Crystal; Case; Method; Remark; Thermochemical threshold energy at 0 K [eV]
gas-phase ion-pair formation e⁻ + MoMeF2 → MoMeF⁺ + F⁻ + e⁻; -; ωB97M-V//ωB97X-D3(BJ); not checked against measurements; 10.06
the gas-phase ion-pair formation e⁻ + Si(SiH3)F3 → Si(SiH3)F2⁺ + F⁻ + e⁻; -; B2GP-PLYP-D3(BJ)//ωB97X-D3(BJ); not checked against measurements; 10.84
gas-phase dissociative electron attachment e⁻ + ZnH(hmds) → Zn(hmds)⁻ + H; hmds: bis(trimethylsilyl)amido; r²SCAN-D4//ωB97X-D3(BJ); not checked against measurements; 1.74
gas-phase dissociative electron attachment e⁻ + Sn(NEtMe)4 → Sn(NEtMe)3⁻ + NEtMe; -; B2GP-PLYP-D3(BJ)//ωB97X-D3(BJ); not checked against measurements; 0.16
dissociative attachment process e + RhF₂(NH₂) → F⁻ + RhF(NH₂) in the gas phase; -; B2GP-PLYP-D3(BJ)//ωB97X-D3(BJ); "not checked against measurements; a ground state's spin is unsure"; 0.09
the gas-phase dissociative ionization e⁻ + B(NH2)3 → B(NH2)2⁺ + NH2 + 2 e⁻; -; B2GP-PLYP-D3(BJ)//ωB97X-D3(BJ); not checked against measurements; 11.06
dissociative electron capture by gaseous AlH(SH) to give Al(SH)⁻ and atomic hydrogen; -; B2GP-PLYP-D3(BJ)//ωB97X-D3(BJ); not checked against measurements; 1.49
gas-phase dissociative electron attachment e⁻ + MoEtCl3 → MoCl3 + C2H5⁻; -; ωB97M-V//ωB97X-D3(BJ); not checked against measurements; 2.37